At the DFT-HSE06 level, interstitial Y in diamond cubic Si [Fd-3m] (net spin 1 μB at charge +2 and 2 μB at charge +1) (remark: the spin is unsure; such energies were too low in their lab check) shows an Eem^vert (e⁻ capture, initial q = +2) of 0.47 eV, a vertical excitation energy from the defect level to the CBM, initial charge state +1 of 0.59 eV, a vertical transition energy for radiative hole capture, initial charge state +1 of 0.54 eV and a vertical valence-band-to-defect transition energy, initial charge +2 of 0.67 eV.
According to optB88-vdW//PBE0-D3(BJ), the gas-phase reaction CH3CH(OH)CH2NCH2 → CH3CHOH + CH2NCH2 (remark: not checked against measurements) has an enthalpy change for the reaction at 298 K of 287.2 kJ mol⁻¹.
According to r2SCAN+rVV10//rev-vdW-DF2, Al(CH3CH(CH2)CH3)2Cl/γ-TiAl(110) (Al-terminated) (remark: the same calculation in rev-vdW-DF2 missed its lab check; some starts fell apart, so it may be short-lived; the slab's lower magnetic state isn't used) has an E_ads (negative if bound) of -1.67 eV and an E_f (vs. Al(s), CH4(g), HCl(g), H2(g)) of 2.95 eV.
At the DFT-PBEsol level, layered hexagonal (held flat) GaN with Sc on 50% of the cation sites (clamped to the wurtzite phase's (0001) plane at +2% biaxial strain, one quasi-random Ga24Sc24N48 cell) (remark: not checked against measurements) shows a ΔE relative to the wurtzite film of 77.3 meV per formula unit.
According to HISS + one-dimensional multiphonon theory with HSE06 coupling, a Si self-interstitial in beta-trisilicon tetranitride (net spin 1 μB at charge +1 and 0 μB at charge 0) (remark: the spin is unsure; other routes probably dominate; depends on where the coupling is taken; such values missed their lab check badly, and real capture can be far faster) has an electron capture cross-section σn at room temperature via direct multiphonon emission, defect charge q = +1 before capture of 5e-21 cm².
According to PBE0-D3(BJ)/SMD//B3LYP-D4, NH3-assisted hydrolysis of the Si-F bond of Si(SiH3)3-F (cluster model of halogen-etched Si) in water (3 further explicit waters, etchant at 1 mol/L, associative path) (remark: this method missed its lab check) has an activation free energy at 25 °C (largest rise from the reactants or any earlier minimum) of 35.3 kJ mol⁻¹ and a log10 k (Eyring, per bond, k in s⁻¹, 25 °C, 1 M etchant) of 6.6.
At the rev-vdW-DF2//r2SCAN+rVV10 level, the reaction [C4H7O2]* + MoCl5 → Cl* + [C4H7O2]MoCl4* at a full inhibitor layer of butanoic acid (bound by nPrCOOH + OH* → C4H7O2* + H2O; 4.5 per nm²) on amorphous Al2O3 with 7.2 OH/nm² (1.11 nm² cell) (remark: not checked against measurements; in the adsorbed product the ligand only bridges to the surface; one patch of a glass that a learned potential made; the slab has a lower form) shows a reaction energy with the products still adsorbed, referenced to the separated reactants of -0.51 eV.
According to ωB97M-V//ωB97X-D3(BJ), the exchange reaction BBr3(g) + AlH(CH3)2(g) → BHBr2(g) + Al(CH3)2Br(g) (remark: not checked against measurements) has a molar reaction enthalpy ΔrH at T = 298 K of -109.6 kJ mol⁻¹, a Gibbs free energy of reaction at 100 °C and 1 bar of -113.1 kJ mol⁻¹, a Gibbs free energy of reaction at 200 °C and 1 bar of -113.9 kJ mol⁻¹, a Gibbs free energy of reaction at 300 °C and 1 bar of -114.6 kJ mol⁻¹ and a Gibbs free energy of reaction at 400 °C and 1 bar of -115.3 kJ mol⁻¹.
According to ωB97M-V//ωB97X-D3(BJ), the gas-phase dissociation InMe2(dmae)⁺ → InMe2 + dmae⁺ (rearranged) (dmae: 2-dimethylaminoethoxo) (remark: not checked against measurements) has an energy of dissociation at 0 K of 1.13 eV.
According to DFT-r2SCAN, a Si vacancy near the interface of SiO2 on Si(001) under 1.5% biaxial compression (2.1 Å into the Si from interface 1, at a site bonded to 4 Si) (remark: one site in one model; one charge is only metastable; the same calculation in HSE06 missed its lab check) has a (-1/-2) charge transition level above the Si VBM of 0.73 eV.
At the DFT-r2SCAN level, an In atom (bonded to 5 O; 2.60 Å from the defect) at interstitial H (charge +1; as a hydroxyl; nearest metals In at 2.6 Å, In at 2.6 Å, In at 2.7 Å, Ga at 2.8 Å and Ga at 2.8 Å) in low-density a-InGaZnO4 model with ρ = 5.53 g·cm⁻³ (remark: not checked against measurements; a learned potential made the glass; includes a lasting rearrangement of the glass; without the cell's charged background, about 0.2 eV higher per unit of positive charge; with the core hole its sign may differ) shows an initial-state indium 1s core-electron binding energy minus its mean value in the film without defects of 0.40 eV and an initial-state In 1s core-level binding energy shift relative to the same atom in the defect-free structure of 0.17 eV.
At the ωB97M-V//ωB97X-D3(BJ) level, the gas-phase fragmentation of the loose ion–neutral complex AlH(OH2)⁻ to H⁻ + Al(OH2) (remark: not checked against measurements; a structure keeps a stray imaginary mode) shows an energy of dissociation at 0 K of 2.49 eV.